DFT results

compound	method	remark	result
P-3m1 Nd2O2Se(01-11) on Pm-3m SrTiO3(100)	r2SCAN+rVV10	-	separation work 1.46 J m⁻²; shortest nearest-neighbor distance across the interface 1.98 Å; interface dipole potential step ΔV -0.328 eV
Ca₂Ga₂O₅(010)/ZnSiN₂(010) interface	r2SCAN+rVV10	-	separation work 2.35 J m⁻²; shortest nearest-neighbor distance across the interface 1.66 Å; interface dipole potential step ΔV -0.982 eV
BeS(110)/ZrOS(100) interface, fit 2	r2SCAN+rVV10	-	separation work 0.795 J m⁻²; shortest nearest-neighbor distance across the interface 1.55 Å; interface dipole potential step ΔV -0.162 eV
W₂C(111)/RbO(011) interface	r2SCAN+rVV10	this method failed a lab check: work of separation	separation work 1.53 J m⁻²
AuZn(100)/Ba₄As₂O(001) interface	r2SCAN+rVV10	this method failed a lab check: work of separation	separation work 1.40 J m⁻²
MgS(100)/Ca₂Sn(001) interface	r2SCAN+rVV10	-	separation work 0.612 J m⁻²; shortest nearest-neighbor distance across the interface 2.90 Å; interface dipole potential step ΔV -0.0233 eV
Li₂CeP₂(0001)/Sr₄As₂O(001) interface	r2SCAN+rVV10	-	separation work 0.840 J m⁻²; shortest nearest-neighbor distance across the interface 2.47 Å; interface dipole potential step ΔV -0.796 eV
Bi(0001) on VN(110) (rock salt structure)	r2SCAN+rVV10	-	ideal work of separation (W_sep) 1.27 J m⁻²; work of adhesion (capped at twice the metal surface energy) 0.622 J m⁻²; Young contact angle θ_Y 0 deg; interlayer distance at the interface 2.34 Å
SiSe₂(110)/tetragonal BaTiO₃(100) interface	r2SCAN+rVV10	-	separation work 0.297 J m⁻²; shortest nearest-neighbor distance across the interface 2.83 Å; interface dipole potential step ΔV -0.359 eV
CuPd(110) on BaWO4(001) (scheelite structure)	r2SCAN+rVV10	this method failed a lab check: a work of adhesion's change between two substrates	ideal work of separation (W_sep) 0.680 J m⁻²; work of adhesion (capped at twice the metal surface energy) 0.683 J m⁻²; Young contact angle θ_Y 131 deg
Fm-3m LaSb(100) on Fm-3m BaS(100)	r2SCAN+rVV10	this method failed a lab check: work of separation	separation work 1.03 J m⁻²
Au(111)/TiO₂(101) [I4₁/amd] interface, fit 2	r2SCAN+rVV10	this method failed a lab check: work of separation	separation work 0.559 J m⁻²
Mo₂GaC(0001)/cubic HfO₂(111) interface	r2SCAN+rVV10	this method failed a lab check: work of separation	separation work 1.90 J m⁻²
interface between Sb(0001) and MoC(101̄1)	r2SCAN+rVV10	-	ideal work of separation (W_sep) 1.40 J m⁻²; work of adhesion (capped at twice the metal surface energy) 0.601 J m⁻²; Young contact angle θ_Y 0 deg; interlayer distance at the interface 2.60 Å
Sb₂Se₃(101)/KYS₂(101̄4) interface	r2SCAN+rVV10	-	separation work 0.369 J m⁻²; shortest nearest-neighbor distance across the interface 2.79 Å; interface dipole potential step ΔV 0.689 eV
P21/c As2Se3(010) on F-43m TmNiSb(110)	r2SCAN+rVV10	-	separation work 1.26 J m⁻²; shortest nearest-neighbor distance across the interface 2.33 Å; interface dipole potential step ΔV 0.875 eV